DFT results

When the Ni interstitial in BaCu10P4 in No. 12 is calculated with r2SCAN, the change in total magnetization of the cell upon insertion of one Ni atom is 0.00 μB.
We ran r2SCAN on the Ni interstitial in Hf2B3 in No. 63 and found that its change in total magnetization of the cell upon insertion of one Ni atom is 0.00 μB.